Task: estimate the GW (G₀W₀@r2SCAN) result for HfSSe in P3m1 (at 6 GPa).
Answer: calculated energy gap 0.84 eV

Task: estimate the r2SCAN+rVV10 result for TiHf2S2Se4 in C2.
Answer: formation energy from the elements -1.56 eV per atom